Computed values

formula	space group	case	measured	method	remark	result
orthorhombic tridymite (silica)	C2221, no. 20	(001) biaxial strain, ε = +2.4%	unstrained SiO2 (phase not stated): electronic permittivity = 2.3 (square of refractive index); unstrained SiO2 (quartz, P3121): refractive index = 1.544 (optical frequencies)	GGA-PBE	-	lowest optical phonon at the zone centre (negative if imaginary) 39.36 cm⁻¹; mean electronic relative permittivity 2.139; long-wavelength refractive index (mean over directions) 1.463
orthorhombic CaPbSn2O6	Pmm2, no. 25	-	-	GGA-PBEsol	-	formation energy -1.89 eV per atom
rhombohedral HfVO4	R-3m, no. 166	with the lattice vectors of HfZrO4	-	GGA-PBEsol	-	net magnetic moment 0.17 μB per atom
monoclinic GaAl2N3	Cm, no. 8	-3.6% uniaxial deformation along [100], cell otherwise fixed	-	GLLB-SC	-	hole mass (harmonic mean over directions) 0.684 m_e
orthorhombic Cd3AsP	Cmme, no. 67	-	-	PET-MAD-S 1.6 (machine-learned potential)	-	volume 24.7 Å³ per atom
epsilon-zirconium dihydride	-	-	-	GGA-PBE	without LO-TO splitting	highest zone-center phonon frequency 1293 cm⁻¹
rhombohedral Ge3Si	R3m, no. 160	-	-	Tersoff (force field)	without LO-TO splitting	highest zone-center phonon frequency 427 cm⁻¹
monoclinic TaHfSe4	P2/m, no. 10	under +2.25% shear between [010] and [001]	-	GGA-PBE	-	calculated band gap 0.00 eV
monoclinic TiVO4	P21/m, no. 11	(100) in-plane biaxial strain of -4.5%, no out-of-plane cell relaxation	-	PBE+U	-	net magnetic moment 0.17 μB per atom
trigonal PbGe11	P3m1, no. 156	-	-	PET-OMAD-S (machine-learned potential)	-	volume 24.2 Å³ per atom
trigonal CoNiCu	P3m1, no. 156	(10-10) biaxial strain, ε = -1.5%	-	LDA	-	density of states within about 0.2 eV of the Fermi level 1.033 states/eV per atom; mean Fermi velocity 2.983 10⁵ m/s; spin polarisation near the Fermi level -62.52 %; largest spin moment on one atom 1.409 μB; energy relative to the unstrained cell 6.339 meV/atom; mean in-plane stress, positive in tension -6.455 GPa
InGaSeTe	-	nanosheet, biaxial strain ε∥ = +2.4%	-	SCAN	doubtful	electron affinity 4.57 eV
Li2PtCd	F-43m	-	-	r²SCAN	-	bulk modulus 73 GPa
orthorhombic InGa4P5	Imm2, no. 44	-	-	GGA-PBE	-	hole mass (harmonic mean over directions) 0.198 m_e
germanium phosphide	-	nanosheet, biaxial strain ε∥ = -1%	-	PBE0@PBE	-	ionization potential 6.32 eV
Mn2P2S3Te3	-	nanosheet, biaxial strain ε∥ = +2%	-	GGA-PBEsol	-	density of states within about 0.2 eV of the Fermi level 0.394 states/eV per atom; spin polarisation near the Fermi level 55.30 %; largest spin moment on one atom 3.816 μB; energy relative to the unstrained cell 5.674 meV/atom; mean in-plane stress, positive in tension 1.412 N/m